Computed values

MoSn3S8 (space group R-3m, rhombohedral) by PET-MAD-S 1.6 (machine-learned potential) (remark: without LO-TO splitting) -> highest zone-center phonon 337 cm-1
ordered Mg0.5Zn0.5O (space group P4/mmm, tetragonal), ε_biax = +0.75% in the (001) plane by GGA-PBEsol -> strain normal to the (001) plane -0.638 %